Calculated properties

r2SCAN+rVV10 predicts that Ga4Ba3O9 (space group R-3m, #166) (remark: doubtful) has a hole mass (harmonic mean over directions) of 1.503 m_e.